At the r²SCAN+rVV10 level, dichlorobis(cyclopentadienyl)hafnium adsorbed on a full inhibitor layer of acetylacetone (enol) (bound by Hacac → C5H7O2* + ½ H2; 2.7 per nm²), less one molecule per cell, on bare W(110) (1.48 nm² cell) shows a nearest-neighbour distance from the molecule's C to surface W of 2.17 Å, a z(Hf, precursor) − z(top heavy atom, undisturbed layer) of 1.0 Å and a net molecular charge in the adsorbed state (Bader partitioning) of -1.18 e.